Computed values

Within r2SCAN, the (11-21) face of LiTa2B6 [P6/mmm] is found to have an E_vac − EF of 4.66 eV.
The (210) face of orthorhombic dicobalt silicide was studied in r2SCAN, where its E_surf equals 2.13 J/m².
Within PBEsol, Ba2Ge2C3 [C2/m] is found to have a bulk modulus B of 63 GPa.
Ti33Ge2Si13 [I422] was studied in r2SCAN, where its volumetric mass density equals 4.62 g/cc, its energy relative to the most stable decomposition products equals 39 meV per atom, its energy of cohesion equals 5.27 eV atom⁻¹ and its total density of states (TDOS) at EF equals 0.56 per eV per atom.
Within HSE06 (on a learned potential's structures, which DFT didn't relax again where its forces were small, with any size correction from that potential's own relaxations, and in HSE06's lattice), BeB2O4 [Cc] (ion: Cu, by: interstitial, directions: 1) is found to have a HSE06 diffusion barrier for interstitial copper along the most favourable path of 3.81 eV.
Within r2SCAN+U, KNiO2 [C2/m] is found to have a ΔEf of -1.25 eV atom⁻¹.
BiIF2 [P3m1] was studied in r2SCAN, where its volume per atom equals 23.8 Å3/atom.
PdSi9 [R-3m] was studied in r2SCAN, where its volumetric mass density equals 3.04 g/cc, its energy relative to the most stable decomposition products equals 42 meV per atom, its energy of cohesion equals 4.67 eV atom⁻¹ and its total density of states (TDOS) at EF equals 0.14 per eV per atom.
Within r2SCAN, W3Pt2C2 [P6_3/mmc] is found to have a volume per atom of 12.6 Å3/atom.
Within r2SCAN, Sc2HfZrCN3 [R3m] is found to have a volume per atom of 11.8 Å3/atom.
Ba4V2O9 [P21/c] was studied in a learned potential, on a structure that the potential relaxed and DFT didn't, where its equilibrium volume V0 from ML force field relaxation only (no DFT relaxation) equals 18.40 Å3/atom, its formation energy from a machine-learning potential on its own relaxed structure without DFT relaxation equals -3.014 eV atom⁻¹ and its energy relative to competing phases from a machine-learning potential, on a geometry optimized with the potential but not with DFT equals 62 meV per atom.
Within r2SCAN+rVV10, the (201) surface of MgZn2Cl6 [C2/c] is found to have an E_surf of 0.33 J/m².
LiScZr15O31 [P1] was studied in r2SCAN, where its ΔEf equals -3.62 eV atom⁻¹.
Within r2SCAN, Ni8Ir18Sn [Immm] is found to have a volume per atom of 13.4 Å3/atom.
Gd3CuO6 [P-1] was studied in r2SCAN+U, where its particle elongation (Gibbs–Wulff construction) equals 1.09, its flatness of the crystal's equilibrium form equals 1.21, its percentage area of the main crystallographic form in the equilibrium habit equals 30 %, its surface energy weighted by Wulff facet area fractions equals 1.08 J/m² and its energy of formation for a particle 5 nanometres in size equals -2.898 eV atom⁻¹.
Ag4Bi4O4S5 [I4/mmm] was studied in r2SCAN+rVV10, where its ΔEf equals -0.60 eV atom⁻¹.